Simulation summary

We ran rev-vdW-DF2//r2SCAN+rVV10 on initially bare rutile TiO2(110), after replacing 5.2 O per nm² by S (1.15 nm² surface cell) (remark: sensitive to the slab's thickness) and found that its shift of the vacuum level from the unmodified surface, relative to the potential deep in the slab is 0.40 eV. When OH-capped Si(111) with 5.2 OH per nm² swapped for Cl (one OH on every top Si before exchange) (1.15 nm² surface cell) is calculated with HSE06//r2SCAN+rVV10 (remark: r2SCAN+rVV10 missed its lab check on level shifts), the shift of the vacuum level from the unmodified surface, relative to the potential deep in the slab is 1.09 eV. When HF-exposed hydroxylated m-ZrO2(001) (starting surface 7.5 bridging OH/nm², HF uptake 5.6 per nm²) (1.07 nm² surface cell) is calculated with rev-vdW-DF2//r2SCAN+rVV10 (remark: a lower structure may exist; a rebuilt layer, which a real surface needn't reach), the shift of the vacuum level from the unmodified surface, relative to the potential deep in the slab is -0.17 eV. We ran RPBE//r2SCAN+rVV10 on 4H-SiC(0001):H (1 ML H on the top Si layer) after substitution of 6.1 H nm⁻² by Br (0.98 nm² surface cell) (remark: on the hexagonally stacked one of this polytype's two terraces; r2SCAN+rVV10 missed its lab check on level shifts) and found that its shift of the vacuum level from the unmodified surface, relative to the potential deep in the slab is 0.39 eV.